[r2SCAN meta-GGA] Ta-Co compound Ta8Co (space group I4/mmm): bulk resistivity times mean free path along the axis where the product is largest = 13.6 ×10⁻¹⁶ Ω m², charge-current spin polarization P_j = -14 %
[r2SCAN meta-GGA] silver chromium titanium sulfide (AgCrTiS4) (space group P2): S 3p PDOS per atom integrated over occupied states = 4.7, centre of gravity of the occupied S 3p states with respect to the top of the valence band = -3.32 eV
[r²SCAN+rVV10] La4PSe3 (space group I4/mmm): volume per atom = 27.9 Å³/atom
[r2SCAN meta-GGA] Ir-Pt compound IrPt5 (space group C2/m): N(E_F) with SOC = 1.46 per eV per atom, atomisation energy per atom including spin-orbit effects = 5.31 eV/atom
[r²SCAN+rVV10] cesium rubidium yttrium chloride (Cs2RbYCl6) (space group Pmmn): formation enthalpy = -2.52 eV/atom
[r2SCAN meta-GGA] Mg-Ni-Ag-In compound MgNiAgIn (space group F-43m): compression modulus = 99 GPa
[r2SCAN meta-GGA] Y2Zn (space group Pnma): wavelength of the dip in reflectivity = 460 nm, reflectance at the local minimum of the reflection spectrum = 48 %
[HSE06 hybrid DFT] LiSrAgGeS4 (space group I-4): calculated band gap = 2.44 eV
[r2SCAN meta-GGA] La-Pd-Pb compound LaPdPb (space group P-62m): volume per atom = 25.0 Å³/atom
[r²SCAN with spin–orbit coupling] WTe3O12 (space group P-1): spin splitting of the valence band = 0.00 meV, coefficient α of the SOC-induced valence-band spin splitting = 0.00 eV Å, conduction band spin-splitting energy = 0.00 meV, spin-splitting strength α in the conduction band = 0.00 eV Å
[r2SCAN meta-GGA] Ag3TcI2F6 (space group P-1): distance between the nearest technetium and fluorine atoms = 1.90 Å, distance between the nearest silver and fluorine atoms = 2.49 Å, distance between the nearest silver and iodine atoms = 2.71 Å
[r²SCAN+U] potassium plutonium fluoride (KPu2F11) (space group Ibam): distance between the nearest plutonium and fluorine atoms = 2.03 Å, distance between the nearest potassium and fluorine atoms = 2.73 Å
[r2SCAN meta-GGA] cesium rubidium gold oxide (Cs6Rb2Au2O) (space group C2/m): bulk resistivity times mean free path along the axis where the product is largest = 109 ×10⁻¹⁶ Ω m²
[r2SCAN meta-GGA] Hf-Ta-Fe compound HfTaFe2 (space group P4/mmm): spectral reflectance R(λ) at 450 nm = 53 %, spectral reflectance R(λ) at 550 nm = 52 %, spectral reflectance R(λ) at 633 nm = 54 %, spectral reflectance R(λ) at 650 nm = 54 %
[r2SCAN meta-GGA] CaMg2Zn2In2 (space group R-3m): spectral reflectance R(λ) at 450 nm = 62 %, spectral reflectance R(λ) at 550 nm = 60 %, spectral reflectance R(λ) at 633 nm = 61 %, spectral reflectance R(λ) at 650 nm = 61 %
[r²SCAN+U shifted to the HSE06 gap] Fr2MoF6 (space group I4/mmm): long-wavelength refractive index = 1.56, high-frequency relative permittivity = 2.44, 589 nm refractive index = 1.58, long-wavelength birefringence = 0.024, Δn(589 nm) = 0.027, photon energy at which the direct absorption coefficient reaches 1 μm⁻¹ = 5.93 eV